SevenNet-l3i5 (machine-learned potential) run on Mg2Co2Sn [P4/mbm] finished: lowest zone-center optical phonon frequency (negative if imaginary) = 31.96 1/cm